Computed values

With PBEsol on HSE06 geometries, we obtain for a complex of an oxygen vacancy and a substitutional titanium impurity at the zirconium site in monoclinic ZrO2 in P2_1/c (charge 0, spin 1, on the O site with 3 Zr at a mean 2.09 Å, about C1 symmetry, nucleus: Zr with 6 O at 2.03 to 2.26 Å, 3.39 Å from the atom with the most spin) an integrated spin magnetization in the atom's Voronoi volume of 0.186 electrons.
Calculations on a complex of a nitrogen-on-oxygen antisite and a nitrogen-on-oxygen antisite in sinoite (Si2N2O) (charge -1, spin 1/2, about Cs symmetry, nucleus: Si with 1 O at 1.62 Å and 3 N at 1.72 Å, 4.17 Å from the atom with the most spin, mean of 2 alike) with PBEsol on HSE06 geometries (remark: this charge is never the stable one) yield an integrated spin magnetization in the atom's Voronoi volume of 0.004 electrons.
With DD-PBE0 on HSE06 geometries, we obtain for a complex of interstitial hydrogen and a substitutional yttrium impurity at the zirconium site in HfZrO4 in Pc (polar orthorhombic phase, Hf and Zr in alternate (001) planes, charge +1, spin 1/2, about C1 symmetry, nucleus: Hf with 7 O at 2.09 to 2.26 Å, 2.1 Å from the atom with the most spin) (remark: a lower, rearranged state exists) an integrated spin magnetization in the atom's Voronoi volume of -0.009 electrons.
Calculations on a substitutional technetium impurity at the gallium site in GaP (charge -1, spin 1/2, about C3v symmetry, nucleus: Ga with 4 P at 2.37 Å, 3.81 Å from the atom with the most spin, mean of 6 alike) with r2SCAN on HSE06 geometries yield an integrated spin magnetization in the atom's Voronoi volume of 0.005 electrons.
Calculations on a complex of a substitutional antimony impurity at the tin site and a substitutional indium impurity at the tin site in rutile SnO2 (charge +1, spin 1/2, about Cs symmetry, nucleus: Sn with 6 O at 1.99 to 2.15 Å, 2.15 Å from the atom with the most spin) with DD-PBE0 on HSE06 geometries yield an integrated spin magnetization in the atom's Voronoi volume of -0.006 electrons.
Calculations on a complex of interstitial oxygen and a substitutional phosphorus impurity at the carbon site in 4H-SiC in P6_3mc (4H polytype, charge 0, spin 1/2, on the quasi-cubic site of C, about C1 symmetry, nucleus: Si with 1 O at 1.62 Å and 3 C at 1.85 to 1.89 Å, with the most spin) with PBEsol on HSE06 geometries (remark: this charge is never the stable one; probably depends on the cell's size; sensitive to the k-mesh) yield an integrated spin magnetization in the atom's Voronoi volume of 0.116 electrons.
Calculations on a substitutional iron impurity at the silicon site in zinc-blende SiGe (an ordered alloy, charge 0, spin 2, about C3v symmetry, nucleus: Ge with 4 Si at 2.39 to 2.40 Å, 6.06 Å from the atom with the most spin, mean of 6 alike) with PBEsol on HSE06 geometries (remark: not a gapped ground state in this method) yield an integrated spin magnetization in the atom's Voronoi volume of 0.018 electrons.
With DD-PBE0 on HSE06 geometries, we obtain for In on Hf's site next to interstitial H in monoclinic HfO2 in P21/c (charge +1, spin 1/2, about C1 symmetry, nucleus: Hf with 7 O at 2.07 to 2.20 Å, 2.07 Å from the atom with the most spin) an integrated spin magnetization in the atom's Voronoi volume of -0.017 electrons.
With r2SCAN on HSE06 geometries, we obtain for a complex of a substitutional germanium impurity and a substitutional beryllium impurity in diamond (C) (charge -1, spin 1/2, about C3v symmetry, nucleus: C with 4 C at 1.52 to 1.56 Å, 2.67 Å from the atom with the most spin, mean of 3 alike) an integrated spin magnetization in the atom's Voronoi volume of 0.014 electrons.
Calculations on a substitutional silver impurity at the silicon site in beta-Si3N4 (charge 0, spin 3/2, about Cs symmetry, nucleus: Si with 4 N at 1.72 to 1.73 Å, 1.73 Å from the atom with the most spin, the higher in axial coupling's size of 2 such) with PBEsol on HSE06 geometries yield an integrated spin magnetization in the atom's Voronoi volume of 0.012 electrons.
Calculations on a complex of a monovacancy and a substitutional bismuth impurity in Si (charge +1, spin 1, about Cs symmetry, nucleus: Si with 4 Si at 2.35 to 2.36 Å, 3.82 Å from the atom with the most spin, mean of 4 alike) with PBEsol on HSE06 geometries (remark: the ground state is unsure; not a gapped ground state in this method) yield an integrated spin magnetization in the atom's Voronoi volume of 0.028 electrons.
With HSE06, we obtain for Sn on Y's site in cubic Y2O3 in Ia-3 (charge 0, spin 1/2, on the Y site with 6 O at a mean 2.28 Å, about S6 symmetry, nucleus: Y with 6 O at 2.25 to 2.33 Å, 3.51 Å from the atom with the most spin, mean of 6 alike) (remark: this charge is never the stable one) an integrated spin magnetization in the atom's Voronoi volume of 0.007 electrons, a Ns↑ − Ns↓ in the atom's PAW sphere of 0.001 electrons and an integrated d spin density inside the atomic PAW sphere of 0.006 electrons.